DFT results

At the r2SCAN meta-GGA level, Ta3VW6 [P21/m] shows an electric field gradient Vzz at V of -0.83 ×10²¹ V/m², an asymmetry parameter of the electric field gradient at V of 0.19, a V quadrupolar coupling constant CQ (absolute value) of 1.05 MHz and a position of the highest-frequency peak in the vanadium NQR spectrum of 0.224 MHz. At the r2SCAN+rVV10 level, C4H4ON2S [P-1] shows an electric field gradient Vzz at O of -13.8 ×10²¹ V/m², an asymmetry parameter of the electric field gradient at O of 0.43, an O quadrupolar coupling constant CQ (absolute value) of 8.53 MHz, a position of the highest-frequency peak in the oxygen NQR spectrum of 2.48 MHz, an electric field gradient Vzz at S of 21.0 ×10²¹ V/m² and an asymmetry parameter of the electric field gradient at S of 0.61. At the r2SCAN+rVV10 level, Zr2Te3 [R-3, #148] shows an electric field gradient Vzz at Te of -2.33 ×10²¹ V/m² and an asymmetry parameter of the electric field gradient at Te of 0.45. According to r2SCAN meta-GGA, SnPd2Ti2 [R-3m, #166] has an electric field gradient Vzz at Ti of 1.62 ×10²¹ V/m², an asymmetry parameter of the electric field gradient at Ti of 0.00, a Ti quadrupolar coupling constant CQ (absolute value) of 9.66 MHz, a position of the highest-frequency peak in the titanium NQR spectrum of 2.07 MHz, an electric field gradient Vzz at Pd of -3.29 ×10²¹ V/m² and an asymmetry parameter of the electric field gradient at Pd of 0.00. According to r2SCAN meta-GGA, Fe2Mn2VTaGe2 [P-4m2, #115] has an electric field gradient Vzz at Ta of -18.2 ×10²¹ V/m², an asymmetry parameter of the electric field gradient at Ta of 0.00, a Ta quadrupolar coupling constant CQ (absolute value) of 1398 MHz, a position of the highest-frequency peak in the tantalum NQR spectrum of 300 MHz, an electric field gradient Vzz at V of -1.97 ×10²¹ V/m² and an asymmetry parameter of the electric field gradient at V of 0.00. According to r2SCAN+rVV10, Sn3SrTe4 [Cmmm, #65] has an electric field gradient Vzz at Sr of -0.42 ×10²¹ V/m², an asymmetry parameter of the electric field gradient at Sr of 0.01, a Sr quadrupolar coupling constant CQ (absolute value) of 3.11 MHz and a position of the highest-frequency peak in the strontium NQR spectrum of 0.519 MHz. At the r2SCAN meta-GGA level, Sn3AgSr2 [Cm, #8] shows an electric field gradient Vzz at Ag of -1.62 ×10²¹ V/m² and an asymmetry parameter of the electric field gradient at Ag of 0.63. According to r2SCAN meta-GGA, Y6NiGa2 [P-62m] has an electric field gradient Vzz at Ni of 7.51 ×10²¹ V/m², an asymmetry parameter of the electric field gradient at Ni of 0.00, a Ni quadrupolar coupling constant CQ (absolute value) of 29.4 MHz, a position of the highest-frequency peak in the nickel NQR spectrum of 14.7 MHz, an electric field gradient Vzz at Ga of 10.1 ×10²¹ V/m² and an asymmetry parameter of the electric field gradient at Ga of 0.00. At the r2SCAN+U level, Fe3Li9O2F14 [P-1, #2] shows an electric field gradient Vzz at O of -3.03 ×10²¹ V/m², an asymmetry parameter of the electric field gradient at O of 0.62, an O quadrupolar coupling constant CQ (absolute value) of 1.88 MHz and a position of the highest-frequency peak in the oxygen NQR spectrum of 0.529 MHz. At the r2SCAN meta-GGA level, rammelsbergite (nickel diarsenide) [Pnnm, #58] shows an electric field gradient Vzz at Ni of 0.72 ×10²¹ V/m², an asymmetry parameter of the electric field gradient at Ni of 0.38, a Ni quadrupolar coupling constant CQ (absolute value) of 2.82 MHz, a position of the highest-frequency peak in the nickel NQR spectrum of 1.44 MHz, an electric field gradient Vzz at As of 7.03 ×10²¹ V/m² and an asymmetry parameter of the electric field gradient at As of 0.38. According to r2SCAN meta-GGA, CaTiIr2Ga [I-4m2] has an electric field gradient Vzz at Ca of 3.11 ×10²¹ V/m², an asymmetry parameter of the electric field gradient at Ca of 0.00, a Ca quadrupolar coupling constant CQ (absolute value) of 3.07 MHz, a position of the highest-frequency peak in the calcium NQR spectrum of 0.658 MHz, an electric field gradient Vzz at Ti of 0.99 ×10²¹ V/m² and an asymmetry parameter of the electric field gradient at Ti of 0.00. At the r2SCAN+rVV10 level, AcNaOBr2 [P4/nmm, #129] shows an electric field gradient Vzz at Na of -0.24 ×10²¹ V/m², an asymmetry parameter of the electric field gradient at Na of 0.00, a Na quadrupolar coupling constant CQ (absolute value) of 0.592 MHz, a position of the highest-frequency peak in the sodium NQR spectrum of 0.296 MHz, an electric field gradient Vzz at Ac of 24.7 ×10²¹ V/m² and an asymmetry parameter of the electric field gradient at Ac of 0.00. At the r2SCAN+rVV10 level, C14H8Br2N2O2Re [P-1] shows an electric field gradient Vzz at Re of 45.9 ×10²¹ V/m², an asymmetry parameter of the electric field gradient at Re of 0.87, a Re quadrupolar coupling constant CQ (absolute value) of 2151 MHz and a position of the highest-frequency peak in the rhenium NQR spectrum of 582 MHz. According to r2SCAN+rVV10, C16H14CoN8 [P2_1/c, #14] has an electric field gradient Vzz at Co of 10.2 ×10²¹ V/m², an asymmetry parameter of the electric field gradient at Co of 0.76, a Co quadrupolar coupling constant CQ (absolute value) of 104 MHz and a position of the highest-frequency peak in the cobalt NQR spectrum of 20.9 MHz. At the r2SCAN+rVV10 level, C10H7N3O [P-1, #2] shows an electric field gradient Vzz at O of 14.2 ×10²¹ V/m², an asymmetry parameter of the electric field gradient at O of 0.30, an O quadrupolar coupling constant CQ (absolute value) of 8.78 MHz and a position of the highest-frequency peak in the oxygen NQR spectrum of 2.59 MHz. According to r2SCAN meta-GGA, ZnAuRhNb [P4mm, #99] has an electric field gradient Vzz at Zn of 0.67 ×10²¹ V/m², an asymmetry parameter of the electric field gradient at Zn of 0.00, a Zn quadrupolar coupling constant CQ (absolute value) of 1.98 MHz and a position of the highest-frequency peak in the zinc NQR spectrum of 0.595 MHz.